Computed values

| Compound | Space group | Functional | Remark | Formation enthalpy [eV/atom] |
|---|---|---|---|---|
| HfTi2VO8 | Cmmm | r2SCAN | doubtful: it includes the strain energy of another functional's geometry | -3.25 |